Calculated properties

Hf₂GaN (P6₃/mmc, hexagonal) was studied in MS1, where its cell volume per atom equals 15 Å³ per atom.
InBiO₂ (P6₃/mmc, hexagonal) was studied in SCAN, where its cell volume per atom equals 17 Å³ per atom.
Ga₃Al₂AsP₄ (Imm2, orthorhombic) was studied in DFT (LDA), where its cell volume per atom equals 21 Å³ per atom.
LiCaP (P4/nmm, tetragonal) was studied in DFT-PBEsol, where its cell volume per atom equals 19 Å³ per atom.